Simulation summary

When CH3CH2OH_ad on the iridium (111) facet already bearing Cp ligands at a surface density of 1.9 nm⁻² (in-plane cell area 1.61 nm²) is calculated with rev-vdW-DF2 (remark: the layer has a lower arrangement that the search missed), the net adsorbate charge (Bader partitioning of the electron density) is 0.01 e, the adsorption-induced work function change is -0.17 eV and the maximum harmonic vibrational wavenumber of the adsorbate is 3368 1/cm.

We ran rev-vdW-DF2 on SiH2CH3 adsorbed on the mixed cobalt/silicon-terminated (100) face of CoSi already covered with 6.8 CH3 species per square nanometer (in-plane cell area 1.17 nm²) (remark: the layer rearranges into a higher form than its reference, and a lower one may exist) and found that its net adsorbate charge (Bader partitioning of the electron density) is 0.09 e, its adsorption-induced work function change is -0.02 eV and its maximum harmonic vibrational wavenumber of the adsorbate is 3036 1/cm.

We ran rev-vdW-DF2 on CH3 on CH2CHCHCH2/Ru(0001) at a precoverage of 2.0 CH2CHCHCH2/nm² (in-plane cell area 1.02 nm²) and found that its net adsorbate charge (Bader partitioning of the electron density) is -0.33 e, its adsorption-induced work function change is -0.13 eV and its maximum harmonic vibrational wavenumber of the adsorbate is 2776 1/cm.

We ran rev-vdW-DF2 on RhCl(PF3)2 on CO/Rh(111) at a precoverage of 7.6 CO/nm² (in-plane cell area 1.57 nm²) and found that its net adsorbate charge (Bader partitioning of the electron density) is -0.01 e, its adsorption-induced work function change is -0.33 eV and its maximum harmonic vibrational wavenumber of the adsorbate is 877 1/cm.

We ran rev-vdW-DF2 on incoming O atom adsorbed on Mo(321) with 1.2 C6H6 per nm² already on the surface (in-plane cell area 1.67 nm²) and found that its net adsorbate charge (Bader partitioning of the electron density) is -1.03 e, its adsorption-induced work function change is 0.12 eV and its maximum harmonic vibrational wavenumber of the adsorbate is 592 1/cm.

We ran r2SCAN+rVV10 on PH3 on unpassivated, bare Nb(110) (0.81 intact molecules per nm²) (remark: partly dissociated, with a bond stretched by over 18%; at best metastable, as a reacted form is lower in r2SCAN+rVV10) and found that its Bader net charge on the adsorbed molecule or its fragments is -0.94 e and its work function change upon adsorption is -0.22 eV.

When AlCl3 adsorbed on Al-terminated γ-TiAl(110) precovered with 17.5 F per nm² (in-plane cell area 1.37 nm²) is calculated with rev-vdW-DF2 (remark: the surface itself rearranges; an adsorbed state may be short-lived; the layer has a lower arrangement that the search missed; the search may have missed a lower arrangement of the layer; may include a further rebuilding of the surface), the net adsorbate charge (Bader partitioning of the electron density) is 0.06 e, the adsorption-induced work function change is 0.33 eV and the maximum harmonic vibrational wavenumber of the adsorbate is 598 1/cm.

When RhF4 adsorbed on the C-precovered (7.9 nm⁻²), Al/Rh-terminated RhAl(110) surface (in-plane cell area 1.01 nm²) is calculated with rev-vdW-DF2 (remark: the surface itself rearranges; the layer rearranges into a lower form than its reference; the layer has a lower arrangement that the search missed; may include a further rebuilding of the surface; the layer is metastable), the net adsorbate charge (Bader partitioning of the electron density) is -2.44 e, the adsorption-induced work function change is 0.46 eV and the maximum harmonic vibrational wavenumber of the adsorbate is 486 1/cm.